AlGa2HfIr2Ru2 (R3m, No. 160); r2SCAN+rVV10; ΔH_f -0.76 eV per atom
BF3KO (P-1, No. 2); r2SCAN+rVV10; ΔH_f -2.79 eV per atom
Ca3O4Y (I4/mmm, No. 139); PBEsol; ΔH_f -3.01 eV per atom
C4LuSc2Tc (Immm, No. 71); r²SCAN; ΔH_f -0.51 eV per atom
calcium oxide (Cmmm, No. 65); HSE06; ΔH_f -2.87 eV per atom [expt.: CaO (lime, Fm-3m): formation enthalpy -634.92 kJ/mol (298.15 K)]
BGaO4Zn (R3, No. 146); r²SCAN; ΔH_f -2.11 eV per atom
Ba3MgCd5As6 (P31m); HSE06+D3; ΔH_f -0.84 eV per atom
Mg2N2Zn (R-3m, No. 166); r²SCAN; ΔH_f -0.66 eV per atom
NaNiVO4 (R-3); r²SCAN; ΔH_f -2.12 eV per atom
tin(IV) fluoride (I4/mmm, No. 139); optB86b-vdW; ΔH_f -2.47 eV per atom [expt.: formation enthalpy -1188 kJ/mol (298.15 K)]
Al3C8V12 (P6_3/mcm, No. 193); r²SCAN; ΔH_f -0.64 eV per atom
Ca3Sc2Ge3O12 (Ia-3d); r²SCAN; ΔH_f -2.93 eV per atom
AuDySrTe3 (Pnma, No. 62); r2SCAN+rVV10; ΔH_f -1.38 eV per atom
Mg2Nb11Sb3 (Pmm2); r2SCAN+rVV10; ΔH_f -0.13 eV per atom
AlIr2O6 (P4_2/mnm, No. 136); r²SCAN; ΔH_f -1.58 eV per atom
N4TiW3 (Pm-3m, No. 221); r²SCAN; ΔH_f -0.28 eV per atom
AlBBe3Fe (R3m, No. 160); r²SCAN; ΔH_f -0.20 eV per atom
Cu3O7PbTi2 (P6_3/mcm, No. 193); r²SCAN; ΔH_f -1.81 eV per atom
Ba4CaNb2O12Ti (Fd-3m, No. 227); r²SCAN; ΔH_f -3.28 eV per atom
HfPt6Ti (P6_3/mmc, No. 194); r²SCAN; ΔH_f -1.03 eV per atom
In3Te9Y4 (R-3m, No. 166); vdW-DF3-opt2; ΔH_f -0.94 eV per atom
Cu2GeSTe3Zn (Cm, No. 8); r2SCAN+rVV10; ΔH_f -0.27 eV per atom
La3Tl (Pm-3m); r2SCAN+rVV10; ΔH_f -0.33 eV per atom
CN7Ta8 (Fm-3m, No. 225); r²SCAN; ΔH_f -0.95 eV per atom